r²SCAN+rVV10 run on BaGe2Te5 (I-42m, no. 121) finished: calculated min. direct gap = 1.32 eV
HSE run on CsPbF3 (Ima2) finished: calculated min. direct gap = 5.13 eV
HSE run on LiBeSb (P63mc) finished: calculated min. direct gap = 2.14 eV, calculated band gap including spin-orbit coupling = 1.29 eV
HSE run on I2MgSb2 (P-3m1, no. 164) finished: calculated min. direct gap = 2.06 eV
HSE run on Br6Ge2Mg (Pa-3, no. 205) finished: calculated min. direct gap = 4.60 eV, ρ_calc = 3.43 g/cm3, formation energy ΔEcp relative to the most competing phases = 62 meV atom⁻¹
HSE run on SmY3O6 (Ia-3) (remark: 4f levels left out) finished: calculated min. direct gap = 5.59 eV, calculated band gap including spin-orbit coupling = 5.54 eV
HSE run on Hf2O3Zr (P-62m, no. 189) finished: calculated min. direct gap = 0.64 eV
HSE run on Ag2Cs2GaIn5Rb2Te12 (C2/c, no. 15) finished: calculated min. direct gap = 1.91 eV
HSE run on Tl2Te2O7 (P1) finished: calculated min. direct gap = 1.70 eV
r²SCAN run on PON (Pca21) finished: calculated min. direct gap = 5.13 eV
r²SCANh run on Cs2Ge3Hf4Na2O16 (Cmm2, no. 35) finished: calculated min. direct gap = 4.97 eV, ρ_calc = 4.49 g/cm3
HSE run on Ge2O5Tl2 (Pbcn, no. 60) finished: calculated min. direct gap = 3.33 eV, ρ_calc = 6.16 g/cm3, formation energy ΔEcp relative to the most competing phases = 31 meV atom⁻¹
r²SCANh run on SrBi2O6 (P-31m) finished: calculated min. direct gap = 2.86 eV, ρ_calc = 7.00 g/cm3, formation energy ΔEcp relative to the most competing phases = 27 meV atom⁻¹
HSE run on O12PbV4 (Pbcn, no. 60) finished: calculated min. direct gap = 2.52 eV
r²SCANh run on NaZnSnSb (P212121) finished: calculated min. direct gap = 1.01 eV, ρ_calc = 5.17 g/cm3, formation energy ΔEcp relative to the most competing phases = 72 meV atom⁻¹
HSE run on BeGa2O4 (Pnma) finished: calculated min. direct gap = 5.40 eV, ρ_calc = 5.60 g/cm3, formation energy ΔEcp relative to the most competing phases = 11 meV atom⁻¹
r²SCAN0 run on O12Sc2Si3Sr3 (Ia-3d, no. 230) finished: calculated min. direct gap = 6.62 eV, calculated band gap including spin-orbit coupling = 6.62 eV, ρ_calc = 4.29 g/cm3, formation energy ΔEcp relative to the most competing phases = 3 meV atom⁻¹
r²SCAN+rVV10 run on GaI (Cmcm) finished: calculated min. direct gap = 1.81 eV
HSE run on Ba2CdAsP (Cmc21) finished: calculated min. direct gap = 1.15 eV
HSE run on Li6C3Br2 (I4/mmm) finished: calculated min. direct gap = 2.66 eV, ρ_calc = 2.35 g/cm3, formation energy ΔEcp relative to the most competing phases = 73 meV atom⁻¹
HSE run on BeS3Si (I-42d, no. 122) finished: calculated min. direct gap = 3.69 eV
r²SCAN+U run on CrMoF6 (R-3) finished: calculated min. direct gap = 3.82 eV, calculated band gap including spin-orbit coupling = 3.03 eV
HSE run on germanium tetrafluoride (GeF4) (I4/mmm, no. 139) finished: calculated min. direct gap = 6.38 eV, calculated band gap including spin-orbit coupling = 6.12 eV
HSE run on CaCoN2Sr (C2/m, no. 12) finished: calculated min. direct gap = 1.99 eV
r²SCANh run on LaHfTaO6 (Pna21) finished: calculated min. direct gap = 5.52 eV, ρ_calc = 8.23 g/cm3
r²SCANh run on O6Sc2W (Pbcn, no. 60) finished: calculated min. direct gap = 4.21 eV, ρ_calc = 5.95 g/cm3
HSE run on I2Mg2Te3Zn2 (I-4m2, no. 119) finished: calculated min. direct gap = 2.95 eV
HSE run on magnesium iodide (MgI2) (Ibam, no. 72) finished: calculated min. direct gap = 5.19 eV, ρ_calc = 2.89 g/cm3 [observed: MgI2 (P-3m1): density = 4.43 g/cm³ (observed density)]
HSE run on Cr2O5Sr3 (Immm, no. 71) finished: calculated min. direct gap = 2.25 eV
HSE run on Pd3Pt5Se8 (P-4, no. 81) finished: calculated min. direct gap = 1.03 eV, calculated band gap including spin-orbit coupling = 0.82 eV, ρ_calc = 10.16 g/cm3, formation energy ΔEcp relative to the most competing phases = 12 meV atom⁻¹
HSE run on AuRbSnTe3 (Ibam, no. 72) finished: calculated min. direct gap = 1.48 eV
HSE run on Rb3Sc(PO4)2 (P-3m1) finished: calculated min. direct gap = 6.28 eV